Calculated properties

GGA-PBE run on GeP, neutral Ge vacancy (site 3 of 3) in a sheet, 36-atom cell, Ge-rich finished: formation energy E_f = 1.6 eV
PET-OMat-S (machine-learned potential) run on ordered Ta0.5Nb0.5C (R-3m), V(C)⁰ center (next to 6 Nb), 32-atom cell, chemical potentials of the pure elements finished: formation energy E_f = -0.2 eV